## CoNiSi2 in Pmm2, (110) surface, 4.4 Å film
DFT (PBE) results
surface formation energy: 1.3 J m⁻²

## AuAlTe₂(112̄0) surface in P3m1, no. 156, 6.6 Å thick film
DFT (PBEsol) results
surface formation energy: 0.1 J m⁻²